Q: What does DD-RSH-CAM give for Ga_Ge in ZnGa₂GeN₄ in #121 (remark: further charges may be stable)?
A: The (+/0) CTL above the VBM is 0.35 eV, the (+/0) CTL below the CBM is 3.08 eV, the (0/-) CTL above the VBM is 0.70 eV and the (0/-) CTL below the CBM is 2.74 eV.

Q: What does r2SCAN+rVV10 with HSE06 band edges give for V_Ag in AgCuAl₂Te₄ in #82?
A: The (0/-) CTL above the VBM is 0.08 eV and the (0/-) CTL below the CBM is 2.04 eV.

Q: What does r2SCAN with HSE06 band edges give for K_Ba in Ba₂Ga₆O₁₁ in #58 (at (x, y, z) = (0.03, 0.15, 0), Wyckoff 4g) (remark: further charges may be stable)?
A: The (0/-) CTL above the VBM is 1.21 eV and the (0/-) CTL below the CBM is 3.32 eV.

Q: What does r2SCAN with HSE06 band edges give for Si_Ti in rutile (titanium(IV) oxide)?
A: The (+/0) CTL above the VBM is 0.28 eV and the (+/0) CTL below the CBM is 3.10 eV.

Q: What does r2SCAN+rVV10 with HSE06 band edges give for Hᵢ in Cu₂HgSnTe₂Se₂ in #5?
A: The (+/0) CTL above the VBM is 0.37 eV and the (+/0) CTL below the CBM is 0.00 eV.

Task: estimate the r2SCAN with HSE06 band edges result for Si_Ta in Sr₃Ta₆Si₄O₂₆ in #189 (remark: further charges may be stable).
Answer: (0/-) CTL above the VBM 1.61 eV and (0/-) CTL below the CBM 3.10 eV

Q: What does r2SCAN with HSE06 band edges give for Co_Sr in SrSi₇P₁₀ in #1?
A: The (2+/+) CTL above the VBM is 0.08 eV, the (2+/+) CTL below the CBM is 1.28 eV, the (+/0) CTL above the VBM is 0.32 eV, the (+/0) CTL below the CBM is 1.04 eV, the (0/-) CTL above the VBM is 0.91 eV and the (0/-) CTL below the CBM is 0.45 eV.

Q: What does HSE06 give for Hg on Mg's site in Mg2HgSe3 in Cc (site 4a at 0 0.08 0)?
A: The (2+/0) CTL above the VBM is 0.26 eV and the (2+/0) CTL below the CBM is 1.94 eV.